When substitutional Ta on the Ge site (Ta(Ge)) in Ge₄Se₃S (space group No. 2) (2i Wyckoff site with reduced coordinates (0.24, 0.62, 0.62)) is calculated with HSE, the E(3+/2+) - E_VBM is 0.01 eV, the E_CBM - E(3+/2+) is 1.46 eV, the E(2+/+) - E_VBM is 0.39 eV, the E_CBM - E(2+/+) is 1.07 eV, the E(+/0) - E_VBM is 0.75 eV and the E_CBM - E(+/0) is 0.72 eV.